Calculated properties

crystal  symmetry  theory  result
LaPtGe2  Cmcm  DFT (r2SCAN)  free-carrier plasma frequency 4.24 eV; RMS Fermi velocity 6.59 ×10⁵ m/s; product of electrical resistivity ρ and carrier mean free path λ 19.1 ×10⁻¹⁶ Ω m²; smallest intraband plasma frequency 2.93 eV; maximum plasma frequency 5.01 eV; ρ × λ (best axis) 14.4 ×10⁻¹⁶ Ω m²
MnRhSe2  Pmm2  r2SCAN+rVV10  ρ × λ (worst axis) 39.0 ×10⁻¹⁶ Ω m²